BaTiF5 in C2/c, neutral F vacancy (site 2 of 3), 42-atom cell, from the pure elements by PBEsol => formation energy E_f 5.96 eV
orthorhombic Ti5Ru6Sb(001) surface in Immm, 6.5 Å thick by HSE06 => electron work function 4.64 eV
monoclinic Ti2Pd5 in C2/c by PBEsol => lowest zone-center optical phonon frequency (negative if imaginary) 80.12 1/cm
BaFe2H6 in P6/mmm by r2SCAN+rVV10 => theoretical band gap 0.00 eV
orthorhombic BeHg2Te3(100) surface in Cmc21, 13.1 Å thick by GAM => ionization energy 4.85 eV
MnPt6Ni5 in P2/m, (001) surface, 12.9 Å film by PBEsol => surface energy 1.96 J/m^2
Pt2Pd in I4/mmm by HSE06 => theoretical band gap 0.00 eV
MgGaAlSe2Te2 in C2 by r2SCAN => K0 34 GPa
cubic CoAgAl2(110) surface in Fm-3m, 4.2 Å thick by PBEsol => electron work function 4.46 eV
monoclinic Sn2SiSe3S in Cm by HSE06 => hole effective mass (harmonic mean over directions) 0.240 m_0
tetragonal BeAg2SnTe4 in I-42m, Ag-site Cu (Cu_Ag), sublattice concentration 1/8 by PBEsol (remark: doubtful: the average over energy may be far from the value at the Fermi level itself, and can even change the other way) => DOS within ~0.4 eV of EF 0.265 states/eV per atom
hexagonal FePdNi6 in P-6m2, neutral vacancy on the Ni sublattice (V_Ni) (site 1 of 2), supercell of 24 atoms by HISS (remark: doubtful: the cells may be in different spin or electronic states, so their differences needn't come from the stated change) => DOS within ~0.4 eV of EF 0.211 states/eV per atom, spin polarization P close to the Fermi level -12.08 %, net μ_spin per cell 25.13 μ_B
rhombohedral Y4RuIr2 in R-3m, neutral native Ir interstitial (Ir_i), pure-element reservoirs, 28-atom supercell by r2SCAN => formation energy E_f -1.11 eV
triclinic Ba2HgPSb in P-1 by r2SCAN => unit cell dimension a 4.726 Å, lattice constant b 8.033 Å, unit-cell parameter c 9.912 Å
monoclinic Ag3Sc2AlO6 in C2/m by PBEsol => K0 146 GPa
monoclinic RhCu5 in C2/m by GAM => DOS within ~0.2 eV of EF 0.429 states/eV per atom
Zr2TiSi2 in P4/mbm, (100) surface, 10.2 Å film by r2SCAN => avg. NN distance rNN 2.585 Å, extent of the slab's atomic coordinates along the surface normal 9.021 Å, minimum distance between any two atoms 2.402 Å
In3Ga5As8 in P1, neutral As vacancy (site 7 of 8), 32-atom cell, from the pure elements by PBEsol => formation energy E_f 3.06 eV
monoclinic Zr2MoO6 in C2/m by r2SCAN => maximum site-projected spin moment 1.740 μ_B
orthorhombic IrGe4(001) surface in Ccce, 5.7 Å thick by r2SCAN => electron work function 4.28 eV
tetragonal ordered Rb0.5Li0.5Br in P4/nmm, Br-site Se (Se_Br) (6-fold site), sublattice concentration 1/16 by PBEsol => net μ_spin per cell 1 μ_B, maximum site-projected spin moment 0.546 μ_B
HfNi6Zn in P-6m2 by WC (remark: doubtful: it includes the strain energy of another functional's geometry) => E_f -0.27 eV per atom
hexagonal Hf2ZrNbN4 in P-6m2, Zr-site Ti (Ti_Zr), sublattice concentration 1/4 by LDA => DOS within ~0.4 eV of EF 0.357 states/eV per atom
hexagonal AgCuO2 in P63/mmc, neutral vacancy on the Ag sublattice (V_Ag), pure-element reservoirs, 32-atom supercell by vdW-DF-cx (remark: doubtful: it includes the strain energy of another functional's geometry) => formation energy E_f 1.45 eV
trigonal ZrMoN2 in P31m by PBEsol (remark: without LO-TO splitting) => highest optical phonon frequency at Γ 678 1/cm
V2AlN in P63/mmc, (11-20) surface, 4.3 Å film by r2SCAN+D3(BJ) => DOS within ~0.2 eV of EF 0.475 states/eV per atom
tetragonal MoGe2, Mo-site Lu (Lu_Mo), sublattice concentration 1/9 by PBEsol => DOS within ~0.4 eV of EF 0.303 states/eV per atom
MgScIrNi in F-43m, (110) surface, 6.6 Å film by vdW-DF3-opt2 => DOS within ~0.2 eV of EF 0.516 states/eV per atom
monoclinic Mg2La3Ga9 in C2/m, neutral vacancy on the Ga sublattice (V_Ga) (12-fold site), pure-element reservoirs, 28-atom supercell by PET-MAD-S 1.6 (machine-learned potential) => formation energy E_f 1.10 eV
δ-Cr, Co substitutional (Co_Cr) (12-fold site), sublattice concentration 1/32 by BEEF-vdW (remark: doubtful: it includes the strain energy of another functional's geometry) => substitutional energy 0.00 eV
orthorhombic Na3BrI2(001) surface in Immm, 13.3 Å thick by HSE06 => EA 2.30 eV
Mo2CoNi2Si4 in P-3m1 by LDA (remark: doubtful: it includes the strain energy of another functional's geometry) => E_f -0.24 eV per atom